crystal, case, functional, remark, result
isolated slab with 8 metal-atom layers built from bulk ferroelectric Pca21 ZrO2 in the (011) orientation, "c is the polar axis, 3 O exchanged for 2 N, 1× per 38 Å² on each surface", one-shot HSE06 on r²SCAN+rVV10 orbitals and geometries, not checked against measurements; includes the effect of the field from its faces' net charge; it may have no barrier to the lower form; only metastable, "surface excess energy per unit area, averaged over the top and bottom surfaces and referenced to the crystal and free NH3 and H2O at 0 K 3.200 J/m2; relative energy (references: monoclinic P21/c bulk, free NH3 and free H2O, 0 K) 1006.8 meV per cation"
a free-standing (111) film of 5 cation layers cut from cubic P-43m HfO2, with 2 × (O replaced by 2 F) on each face per 44 Å² cell, r²SCAN on r²SCAN+rVV10 geometries, "not checked against measurements; the film left that phase as it relaxed, and what it became depends on the search", "surface excess energy per unit area, averaged over the top and bottom surfaces and referenced to the crystal and free HF and H2O at 0 K -0.552 J/m2; relative energy (references: monoclinic P21/c bulk, free HF and free H2O, 0 K) 23.3 meV per cation; vacuum-level difference ΔE_vac between the two sides (absolute value) 0.00 eV"